Calculated properties

W5Ag (Cmmm, orthorhombic), -1% biaxial strain in the (001) plane
functional: HISS
calculated band-gap energy: 0.00 eV